Simulation summary

- complex stacking fault on (1 1 1) with displacement vector 1/6[1 1 -2] in L12 Al3Sc: PBEsol + Landauer transport (remark: the same calculation in r2SCAN missed its lab check on pure metals' clean boundaries) specific resistance (resistance × area) 0.954 fΩ m², mean reflection coefficient for electrons 34.3 %, G/A (Landauer) 0.3592 ×10¹⁵ S/m²
- hcp Ru(0001) / Zr-terminated P6/mmm Zr4Al3(10-10) junction, stacking listed from the bottom, 14:3 coincidence supercell, up to 2.3% strain, close-packed rows aligned: r2SCAN + Landauer transport (remark: this method missed its lab check on sharp joins of pure metals; an idealized interface; a lower structure may exist) specific resistance (resistance × area) 3.19 fΩ m², mean electron reflectivity seen from the lower Ru 88.0 %, ⟨R⟩ from the top Zr4Al3 side 40.5 %, G/A (Landauer) 0.2012 ×10¹⁵ S/m²
- fcc Cu(111) / 11 atomic planes of Ta-terminated WC-type TaN(0001) / fcc Cu(111) junction, layers named in order from the bottom, domain matching 4:3:4 in surface cells, strain within 0.4%, close-packed rows offset in azimuth by 30° then 30° relative to the preceding layer, two leads crystallographically aligned: LAK + Landauer transport (remark: the same calculation in r2SCAN missed its lab check on sharp joins of pure metals; an idealized interface; tunneling, so only an order of magnitude) specific resistance (resistance × area) 2730 fΩ m², mean reflection coefficient for electrons 100 %, G/A (Landauer) 0.0003668 ×10¹⁵ S/m²
- Σ3 CSL asymmetric tilt boundary in bcc Mo (GB planes (44-5) and (-2-27), rotation axis [1-10]): PBEsol + Landauer transport (remark: the same calculation in r2SCAN missed its lab check) specific resistance (resistance × area) 0.682 fΩ m², average probability that an electron coming from the (44-5) grain is reflected 45.9 %, average probability that an electron coming from the (-2-27) grain is reflected 46.4 %, G/A (Landauer) 0.6769 ×10¹⁵ S/m²
- MoP (30-35) twin boundary (WC type): r2SCAN + Landauer transport (remark: this method missed its lab check on pure metals' clean boundaries) specific resistance (resistance × area) 1.77 fΩ m², mean reflection coefficient for electrons 55.9 %, G/A (Landauer) 0.3154 ×10¹⁵ S/m²
- [1-10] Σ3 asymmetric tilt GB of face-centered cubic Al, boundary plane (7 7 -11)/(-5 -5 13): r2SCAN + Landauer transport (remark: this method missed its lab check) specific resistance (resistance × area) 0.286 fΩ m², average probability that an electron coming from the (7 7 -11) grain is reflected 28.1 %, average probability that an electron coming from the (-5 -5 13) grain is reflected 29.5 %, G/A (Landauer) 1.009 ×10¹⁵ S/m²
- (211) TB in C11b WSi2: PBEsol+SOC + Landauer transport (remark: the same calculation in r2SCAN missed its lab check on pure metals' clean boundaries; sensitive to the cell, as the crystal has few channels) specific resistance (resistance × area) 12.1 fΩ m², mean reflection coefficient for electrons 62.7 %, G/A (Landauer) 0.05173 ×10¹⁵ S/m²
- Σ35 (513)[11-2] symmetric tilt grain boundary in rock-salt TaC: r2SCAN + Landauer transport (remark: this method missed its lab check on pure metals' clean boundaries; may not be converged) specific resistance (resistance × area) 1.13 fΩ m², mean reflection coefficient for electrons 55.0 %, G/A (Landauer) 0.4872 ×10¹⁵ S/m²
- Σ29 (520)[001] symmetric tilt grain boundary in CsCl-type NiAl: r2SCAN + Landauer transport (remark: this method missed its lab check on pure metals' clean boundaries) specific resistance (resistance × area) 0.822 fΩ m², mean reflection coefficient for electrons 45.3 %, G/A (Landauer) 0.5512 ×10¹⁵ S/m²
- rocksalt-TiN(001)/fcc-Rh(111) interface, written bottom/top, 11:16 surface unit cells matched, mismatch strain up to 1.2%, each crystal twisted by 4° from the previous one (close-packed rows): r2SCAN + Landauer transport (remark: this method missed its lab check on sharp joins of pure metals; an idealized interface; it has moments that may be an artifact) specific resistance (resistance × area) 1.68 fΩ m², average reflection probability for electrons incident from the lower TiN 62.2 %, average reflection probability R for electrons incident from the upper Rh side 80.9 %, G/A (Landauer) 0.4258 ×10¹⁵ S/m²
- the bcc W(110) / 4 atomic planes of W2N (fcc metal with ordered N in half of its octahedral holes)(001) / bcc W(110) junction, listed from the bottom up, matched at 8:3:8 surface cells, strained by up to 3%, each crystal's close-packed rows turned from the last one's by 8° then 8°: PBEsol+SOC + Landauer transport (remark: the same calculation in r2SCAN missed its lab check on sharp joins of pure metals; an idealized interface; a layer is distorted or partly rebuilt; a lower structure may exist) specific resistance (resistance × area) 2.80 fΩ m², mean reflection coefficient for electrons 68.3 %, G/A (Landauer) 0.2440 ×10¹⁵ S/m²
- bcc-Mo(110)/hcp-Ru(0001)/bcc-Mo(110) trilayer with 2 atomic layers of Ru, bottom-to-top order, 14:15:14 commensurate interface supercell (surface cells per layer), max. strain 1.8%, layer-to-layer twist of close-packed rows 11°, then 11°: LAK + Landauer transport (remark: the same calculation in r2SCAN missed its lab check on sharp joins of pure metals; an idealized interface; a layer is distorted or partly rebuilt) specific resistance (resistance × area) 1.19 fΩ m², mean reflection coefficient for electrons 57.3 %, G/A (Landauer) 0.4827 ×10¹⁵ S/m²